Task: estimate the PBEsol on r2SCAN geometries result for an extra Mg atom in amorphous TaN (relaxed from the largest voids, mean over sites) (remark: the same calculation in r2SCAN missed its lab check; a learned potential made the glass; an estimate, as the glass settled further at some sites; some hops end in hardly any well; single hops understate the barrier to diffusion).
Answer: insertion energy at the transition state of the easiest hop, with respect to bulk Mg 1.97 eV